| Compound | System | Method | Remark | Transition-state energy (relative to the separated reactants) [eV] | Activation barrier (from the adsorbed state) [eV] | Shift of the transition-state energy by the inhibitor (inhibited less uninhibited surface, each at its best site) [eV] |
|---|---|---|---|---|---|---|
| a-SiO<sub>2</sub> slab with 4.1 surface OH per nm² | reaction O-H* + Ru(tmm)(CO)3 → O-Ru(CO)3(tmm·H)* (Ru(tmm)(CO)3 = tricarbonyl(trimethylenemethane)ruthenium) at a full inhibitor layer of trimethoxy(propyl)silane (bound by Si(nPr)(OMe)3 + H* → SiC5H13O2* + CH4O; 2.8 per nm²), less one molecule per cell,, 1.45 nm² cell | rev-vdW-DF2//r2SCAN+rVV10 | not checked against measurements; an unconfirmed saddle; one patch of a glass that a learned potential made; the slab has a lower form | 0.83 | 1.60 | 0.59 |